DFT results

Within LDA, a MgZrPdCu(1 1 0) slab (F-43m, cubic) (9.1 Å thick layer) is found to have a theoretical electronic band gap of 0.00 eV.
Within LDA, a BaMg5Pt2(0 1 0) slab (Immm, orthorhombic) (4.1 Å thick layer) is found to have a theoretical electronic band gap of 0.00 eV.
Within PBEsol, a Cs2TeO2F4(0 1 0) slab (C2/m, monoclinic) (6.3 Å thick layer) is found to have a theoretical electronic band gap of 3.30 eV.
Ba4TeSe3 (Im-3m, cubic) was studied in HSE06, where its theoretical electronic band gap equals 1.87 eV.
Fe8Co (I4/mmm, tetragonal) was studied in r2SCAN, where its theoretical electronic band gap equals 0.00 eV.
The (10-10) surface of Ca3PtGa3Sn2 (P-62m) (18.7 Å film) was studied in HSE06, where its theoretical electronic band gap equals 0.00 eV.
a FeBi2(1 0 1) slab (I4/mcm, tetragonal) (10.9 Å thick layer) was studied in HSE12, where its theoretical electronic band gap equals 0.00 eV.
Within HSE06, a MoIr(1 1 0) slab (P4/mmm, tetragonal) (9.7 Å thick layer) is found to have a theoretical electronic band gap of 0.00 eV. As measured, bulk MoIr (Pmma) has a band gap of 0 eV (a metal, no gap).